Simulation summary

- HfO2 in Pca21, La on Hf's site next to Y on Hf's site, charge -1, spin 1/2, about C1 symmetry, nucleus: Hf with 7 O at 2.04 to 2.25 Å, 4.07 Å from the atom with the most spin: HSE06 (remark: this charge is never the stable one; the electron may be partly the host's own; the isotropic part lacks core polarization) isotropic hyperfine coupling constant of ¹⁷⁷Hf 15.5 MHz, axial part (A∥ − A_iso)/2 of the ¹⁷⁷Hf hyperfine tensor 4.69 MHz